Simulation summary

Formula; Symmetry; Functional; E_form [eV/atom]
rhombohedral Zr2Hf4CsN7; #166; DFT (r2SCAN); -1.72
hexagonal Pd21Ni4Zr7; #194; DFT (r2SCAN); -0.69
orthorhombic VCr2BO6; #33; DFT (r2SCAN); -2.52
triclinic SnCs2Te3; #2; DFT (r2SCAN); -0.89
orthorhombic TiMgCs2O4; #29; r2SCAN+rVV10; -2.74
orthorhombic Ga3As2P; #36; HSE06+D3; -0.44
tetragonal Ga4Cu3Se8; #81; r2SCAN+rVV10; -0.56
rhombohedral TlBe5Hf3; #166; r2SCAN+rVV10; -0.13